Computed values

Ca2TeSe (P63/mmc) was studied in DFT-r2SCAN, where its volume per atom equals 29.3 Å^3/atom.
Within DFT-r2SCAN, U₅Si₄ (C2/m, No. 12) is found to have a volume per atom of 18.7 Å^3/atom.
SrLaCoFeO6 (R3) was studied in DFT-r2SCAN, where its volume per atom equals 11.3 Å^3/atom.
Within r2SCAN+rVV10, LaSeCl (Pnma, No. 62) is found to have a volume per atom of 25.1 Å^3/atom.